{"formula": "Nb4Ti4SeS3", "sg": "I4mm", "xc": "SevenNet-l3i5 (machine-learned potential)", "remark": "doubtful: it includes the strain energy of another functional's geometry", "E_mix (ref. TiNbSe and TiNbS, both P4/nmm) [meV/atom]": 5.400}